optB88-vdW predicts that YScIn2N4 (No. 8) ([001], [010] shear strain component = +4.5%) has an electron effective mass of 0.13 m_e.
PET-OMat-S+D3(BJ) (machine-learned potential) predicts that WMoS2Se2 (No. 156) (-2% (0001) biaxial strain) has a lowest optical phonon at the zone centre (negative if imaginary) of 15.88 cm⁻¹.
PBE+D3(BJ) gives HfCl4 (P2/c) (+4.5% shear strain between [010] and [001]) an energy relative to the unstrained cell of 1.924 meV/atom and a shear stress of 0.526 GPa.
DFT-LDA gives GeBi3SbS7 (P3m1) (-3% biaxial strain in the (0001) plane, other dimensions held) an energy relative to the unstrained cell of 20.74 meV/atom and a mean in-plane stress, positive in tension of -5.082 GPa.
SevenNet-l3i5 (machine-learned potential) predicts that bcc Co (remark: doubtful: the cell is unstable against strain in DFT) has an elastic constant C11 of 132.8 GPa, an elastic constant C12 of 150.9 GPa and an elastic constant C44 of 147.5 GPa.
PET-MAD-S 1.6 (machine-learned potential) predicts that PbSiGe2 (No. 156) has an elastic constant C44 of 24.76 GPa.
DFT (PBEsol) gives TiTaCo2Al8 (Imm2) a lattice constant a of 4.050 Å, a lattice constant b of 6.836 Å, a lattice constant c of 12.37 Å, a density of 5.457 g/cm³, a mean distance to the nearest neighbour of 2.573 Å and a shortest distance from Ti to its first shell of neighbours of 2.636 Å.
DFT (PBEsol) predicts that Ag3In3SnSb (No. 25) (ε = +2.4% along [010], all other strain components zero) has a mean distance to the nearest neighbour of 2.908 Å, a shortest distance from Ag to its first shell of neighbours of 2.832 Å and a longest distance from Ag to its first shell of neighbours of 3.184 Å.
DFT (PBEsol) gives PbSnSSe (No. 160) an elastic constant C44 of 50.68 GPa, a Poisson's ratio (Hill average) of 0.263, a longitudinal speed of sound in a polycrystal of 3.784 km/s, a transverse speed of sound in a polycrystal of 2.146 km/s and an elastic Debye temperature of 239.9 K.
DFT (PBE) predicts that YIn3N4 (Pm-3m) (remark: doubtful) has a density of states within about 0.2 eV of the Fermi level of 0.025 states/eV per atom.
DFT (PBE) predicts that cotunnite-type BaI2 (uniaxial strain ε = +0.75% along [100]) has a lowest optical phonon at the zone centre (negative if imaginary) of 16.51 cm⁻¹ and a mean electronic relative permittivity of 4.208.
DFT (PBEsol) predicts that CoPdSbAs (Pmm2) (+2.4% biaxial strain in the (001) plane) (remark: doubtful: the k-mesh, or the interpolation on it, may be too coarse) has a density of states within about 0.2 eV of the Fermi level of 0.595 states/eV per atom.